Computed values

formula  system  theory  remark  bond length averaged over the stretching bonds [Å]  bond-projected interatomic force constant in Cartesian coordinates [eV/Å²]  relative contribution of the named vibration to the band [%]
amorphous SiO2 with 4.1 OH per nm²  band of the antisymmetric Si-O stretch of O bonded to C and Si (mixed with the O-C stretch of CH3 bonded to O; one mode per cell) at the reacting site after the step O-H* + Si(nPr)(OMe)3 → O-Si(OMe)3* + C3H8, 1.5 nm² cell  r2SCAN+rVV10  one small patch, and a learned potential made the glass; the product may have lower forms  1.617  27.3  59